Relaxed structures from a DFT study of these cases:
- cleavage on the (11-20) plane of TaN (P-6m2); WC-type structure
- the (11-20) surface of TaN (P-6m2); WC-type structure

They can include metastable forms, forms that only their symmetry keeps from distorting, and reference structures, such as a clean host or a free molecule. Many lattices were held, and may come from another functional. Learned potentials proposed many of the starting structures, and made any amorphous part.

A slab (22 N and 22 Ta atoms), relaxed in r2SCAN with the first 8 atoms held:
44
Lattice="2.8846 0 0 0 10.1701 0 0 0 28.6" pbc="T T F"
N 1.443 0.848 13.59
Ta 0.001 2.543 13.59
N 1.443 5.933 13.59
Ta 0.001 7.628 13.59
Ta 0.001 0 15.058
N 1.443 3.39 15.058
Ta 0.001 5.085 15.058
N 1.443 8.475 15.058
Ta 1.443 5.492 6.665
N 0.001 6.987 6.669
N 0.001 3.945 6.925
Ta 1.443 8.431 7.27
N 1.443 0.425 7.617
Ta 1.443 2.462 7.67
Ta 0.001 0.037 9.156
Ta 0.001 5.012 9.181
N 1.443 8.565 9.278
N 1.443 3.443 9.409
N 1.443 5.949 10.614
Ta 0.001 7.644 10.609
N 1.443 0.861 10.678
Ta 0.001 2.529 10.671
N 1.443 3.394 12.143
Ta 0.001 5.097 12.119
N 1.443 8.457 12.107
Ta 0.001 10.163 12.122
N 1.443 0.84 16.537
Ta 0.001 2.538 16.531
N 1.443 5.932 16.515
Ta 0.001 7.628 16.519
Ta 0.001 0.015 18.035
N 1.443 3.383 17.989
Ta 0.001 5.075 17.988
N 1.443 8.459 17.969
N 1.443 0.946 19.383
Ta 0.001 2.557 19.501
N 1.443 5.92 19.451
Ta 0.001 7.606 19.451
N 1.443 3.466 20.777
Ta 0.001 5.018 20.94
Ta 1.443 9.691 20.916
N 1.443 5.967 22.229
Ta 0.001 7.472 22.407
N 1.443 8.82 22.696

A slab (22 N and 22 Ta atoms, net moment 1.2 μB), relaxed in r2SCAN with the first 8 atoms held:
44
Lattice="2.8846 0 0 0 10.1701 0 0 0 28.6" pbc="T T F"
N 1.443 0.848 13.59
Ta 0.001 2.543 13.59
N 1.443 5.933 13.59
Ta 0.001 7.628 13.59
Ta 0.001 0 15.058
N 1.443 3.39 15.058
Ta 0.001 5.085 15.058
N 1.443 8.475 15.058
Ta 1.443 5.535 6.675
N 0.001 7.033 6.684
N 0.001 3.982 6.958
Ta 1.443 8.49 7.211
N 1.443 0.456 7.641
Ta 1.443 2.486 7.674
Ta 0.001 0.026 9.152
Ta 0.001 5.008 9.189
N 1.443 8.556 9.246
N 1.443 3.44 9.415
N 1.443 5.947 10.619
Ta 0.001 7.64 10.603
N 1.443 0.856 10.673
Ta 0.001 2.526 10.678
N 1.443 3.393 12.146
Ta 0.001 5.097 12.121
N 1.443 8.457 12.103
Ta 0.001 10.161 12.118
N 1.443 0.841 16.537
Ta 0.001 2.539 16.531
N 1.443 5.933 16.516
Ta 0.001 7.629 16.519
Ta 0.001 0.017 18.035
N 1.443 3.385 17.989
Ta 0.001 5.077 17.988
N 1.443 8.46 17.969
N 1.443 0.949 19.383
Ta 0.001 2.559 19.501
N 1.443 5.922 19.451
Ta 0.001 7.608 19.45
N 1.443 3.468 20.777
Ta 0.001 5.02 20.94
Ta 1.443 9.693 20.915
N 1.443 5.97 22.229
Ta 0.001 7.475 22.406
N 1.443 8.823 22.695
